Computed values

r²SCAN run on La1 Pd9 Y2 in P4/mmm, #123, lutetium replacing yttrium (Lu(Y)), 1 of 4 replaced finished: near-Fermi-level density of states (DOS, window half-width ≈ 0.4 eV) = 0.412 states/eV per atom
r2SCAN+rVV10 run on Al1 Cu1 Pt2 in P4/mmm, #123, zinc replacing platinum (Zn(Pt)), 1 of 16 replaced finished: near-Fermi-level density of states (DOS, window half-width ≈ 0.4 eV) = 0.204 states/eV per atom
rVV10 run on Sb2 Se4 V1 in P-1, #2, tungsten replacing vanadium (W(V)) (site 1 of 2), 1 of 4 replaced finished: near-Fermi-level density of states (DOS, window half-width ≈ 0.4 eV) = 0.542 states/eV per atom, spin polarization near the Fermi level = 44.96 %, net magnetic moment of the simulation cell (spin only) = 7.008 Bohr magnetons, highest spin moment of any atom = 2.409 Bohr magnetons
r²SCAN run on ordered Mg0.25Zn0.75Pd in P4/mmm, #123, neutral palladium-on-magnesium antisite defect (Pd(Mg)), periodic cell with 32 atoms finished: near-Fermi-level density of states (DOS, window half-width ≈ 0.4 eV) = 0.233 states/eV per atom